Computed values

r²SCAN with semicore states predicts that an In atom (bonded to 6 O at 2.05 to 2.43 Å) (the lower in coupling of 2 such) in melt-quenched amorphous InGaZnO4 (quench rate 3 K/ps) (defect-free, melt-quenched sample 4) (remark: such values missed their lab check, which had only other elements; a learned potential made the glass; the sign means little, as η is near 1) has a QCC C_Q for In-115 of -350 MHz.